First-principles data

Crystal	Space group	System	Method	Remark	Calculated energy gap [eV]	lab value
tetragonal SrRuO₃	I4/mcm	ε_biax = -1% in the (001) plane	r²SCAN	-	0.00	unstrained SrRuO3 (phase not stated): band gap 0 eV (metallic, no gap)
BeZnSTe	Cm	+1.6% biaxial strain in the (001) plane	HSE06@PBE	-	2.64	-
tetrataenite (NiFe)	-	(100) in-plane biaxial strain of +3%, no out-of-plane cell relaxation	WC	-	0.00	-
InGaAlN₃	P3m1	-	rSCAN	-	1.11	-
In₂GaAlN₄	Cm	-	HSE06@PBE	-	1.74	-
CaPbZr₂O₆	P4mm	-	HSE06@PBE	-	4.07	-
NiAs-type ScTe	-	ε_biax = +2% in the (0001) plane	AM05	-	0.00	-
MgCd₂SeTe₂	Cm	+3% [010] uniaxial strain	r2SCAN+D4	-	1.56	-
Cs₂AgTaS₄	Fddd	+3% [100] uniaxial strain	PW91	-	2.58	-
In₄Ga₂AsSb₅	P3m1	-	HSE	doubtful: the step to a band edge, which was taken from another method's bands, may not hold here	0.00	-
Cs2AuPBr6	P4/mmm	on the lattice of Cs2AuPI6	r²SCAN	-	0.00	-
ice VIII (H₂O)	-	ε_biax = -1% in the (001) plane	LDA	-	5.18	unstrained H2O (ice, P63/mmc): optical gap 7.4 eV (ultraviolet absorption edge)
BeCd4Se2Te3	Cm	+2% uniaxial strain along [001]	GGA-PBEsol	-	0.57	-
brannerite-type CdV₂O₆	-	ε_biax = +2% in the (010) plane	r2SCAN+rVV10	-	2.58	-
KLaZrNbO₆	F4̄3m	under 5 GPa pressure	vdW-DF-C09	-	0.00	-
GaScAl2O6	R3	-	GW (G₀W₀@PBE)	-	6.88	-
BSb	F4̄3m	-	GW (G₀W₀@PBE)	-	1.15	-
SbGaS₂Te	Imm2	-	SCAN	doubtful: the gap is so narrow that the bands may be crossed or inverted	0.02	-
PtNiGe	I4̄m2	-	GGA-PBEsol	-	0.00	-
AlB₃N₂As₂	Pmm2	under 6 GPa pressure	r²SCAN	-	0.47	-
SnGeSi4	Imm2	-	PBE0	-	1.51	-
ZrTaC₂	P2/m	-	PBE+rVV10L	-	0.00	-
CaTiO₃	Pm3̄m	lattice fixed to that of CaSnO₃	WC	-	1.56	unstrained CaTiO3 (Pnma): band gap 3.6 eV (approximate)
wurtzite CdSe	-	-	GW (G₀W₀@PBE)	-	1.34	band gap 1.74 eV (300 K)
SnBiSbTe₄	-	two-dimensional (2D) nanosheet	r²SCAN	-	0.87	-
InGaTe₂	-	two-dimensional (2D) nanosheet	HSE06@PBE	-	2.03	-
CdHgBr₄	P4̄m2	ε_biax = +2% in the (001) plane	HSE	-	2.58	-
HfRuMoN3	I4mm	at 4 GPa	GGA-PBEsol	-	0.00	-
K₆CSe	P6̄m2	-	r²SCAN	-	0.00	-
Pt2GeSi	Pmma	-	LAK	-	0.00	-
Ga₅N₂As₃	Imm2	-	HSE	-	0.00	-
SnSi₂Ge₃	Imm2	-1% [010] uniaxial strain	GLLB-SC	-	0.60	-